First-principles data

In-Ga-Zn oxide (amorphous, 3:2:1 metal atomic ratio), O atom (bonded to 3 In and 1 Zn; 3.38 Å from the defect) at an O vacancy holding one H (charge -1; as H on metal; the missing O was bonded to 3 In and 1 Ga; nearest metals Ga at 1.6 Å, In at 1.7 Å, In at 2.3 Å, In at 2.5 Å and Ga at 3.7 Å) by HSE06 on r2SCAN geometries (remark: such values missed their lab check; a learned potential made the glass; it may ionize in a larger cell; metals trap two of the electrons, and in HSE06 such forms are almost never as stable as charge +1) => nuclear quadrupole coupling constant C_Q of ¹⁷O -2.34 MHz